Simulation summary

DFT-PBEsol run on BaSrTi2O6 (Imm2) finished: longest center-to-vertex distance in the Ba coordination polyhedron = 2.859 Å